DFT results

crystal, system, functional, remark, energy to split into adsorbed clusters of 3 and 3 atoms [eV]
Nb_6 cluster on the clean TiC(100) surface, "best structure from the search, no reaction with the substrate", RPBE, the same calculation in r2SCAN+rVV10 missed its lab check; rests on an intact structure that is metastable against reacting with the surface, 1.59